Computed values

## Sc3CoSn3 [C2/m]
r2SCAN results
mean Bader charge (Sc): 1.47 e
mean Bader charge (Co): -0.87 e
mean Bader charge (Sn): -1.18 e

## Cm<sub>2</sub>SiO<sub>4</sub>(CO<sub>3</sub>) [#2]
r2SCAN results
mean Bader charge (Cm): 2.24 e
mean Bader charge (Si): 3.30 e
mean Bader charge (C): 2.40 e
mean Bader charge (O): -1.45 e

## Ni5 Si2 Y1 [#71]
r2SCAN results
mean Bader charge (Y): 1.73 e
mean Bader charge (Ni): -0.43 e
mean Bader charge (Si): 0.21 e

## Ba1 Bi2 [#11]
r²SCAN+rVV10 results
mean Bader charge (Ba): 1.23 e
mean Bader charge (Bi): -0.61 e

## Ce1 Na2 S4 U1 [#10]
r2SCAN results
mean Bader charge (Na): 0.87 e
mean Bader charge (Ce): 1.84 e
mean Bader charge (U): 1.94 e
mean Bader charge (S): -1.38 e

## Ra4SbBr4 [C2/m]
r²SCAN+rVV10 results
mean Bader charge (Ra): 1.39 e
mean Bader charge (Sb): -2.01 e
mean Bader charge (Br): -0.88 e

## Ga1 Mg1 Rh1 Zr1 [#216]
r2SCAN results
mean Bader charge (Mg): 1.59 e
mean Bader charge (Zr): 1.41 e
mean Bader charge (Rh): -1.97 e
mean Bader charge (Ga): -1.03 e

## Bi1 Ni1 O6 Pa1 [#149]
r²SCAN+U results
mean Bader charge (Bi): 2.63 e
mean Bader charge (Ni): 1.36 e
mean Bader charge (Pa): 3.05 e
mean Bader charge (O): -1.17 e

## La1 O6 Sb1 Ti1 [#149]
r2SCAN results
mean Bader charge (La): 2.32 e
mean Bader charge (Ti): 2.36 e
mean Bader charge (Sb): 3.07 e
mean Bader charge (O): -1.29 e

## B2 Ru1 Ta2 [#128]
r2SCAN results
mean Bader charge (Ta): 1.48 e
mean Bader charge (Ru): -0.72 e
mean Bader charge (B): -1.12 e

## Ir3 Rh1 [#139]
r2SCAN results
mean Bader charge (Rh): 0.14 e
mean Bader charge (Ir): -0.05 e

## Ga3 Mg1 Sn1 [#59]
r2SCAN results
mean Bader charge (Mg): 1.51 e
mean Bader charge (Ga): -0.50 e
mean Bader charge (Sn): -0.01 e